compound & space group & case & theory & remark & principal ²⁹Si hyperfine value (smallest in size) [MHz] & principal ²⁹Si hyperfine value (middle in size) [MHz] & principal ²⁹Si hyperfine value (largest in size) [MHz] \\
\hline
4H-SiC & P63mc & interstitial N next to interstitial N, 4H polytype, charge -1, spin 1/2, about C1 symmetry, nucleus: Si with 4 C at 1.84 to 1.89 Å, 2.52 Å from the atom with the most spin & HSE06 & this charge is never the stable one; the isotropic part lacks core polarization & -81.9 & -82.7 & -110 \\
elemental silicon-I & - & Cu substitutional ($\mathrm{Cu_{Si}}$), charge +1, spin 1, about C3v symmetry, nucleus: Si with 4 Si at 2.35 to 2.38 Å, 5.87 Å from the atom with the most spin, mean of 3 alike & HSE06 & the ground state is unsure; the isotropic part lacks core polarization & -3.33 & -3.60 & -8.83 \\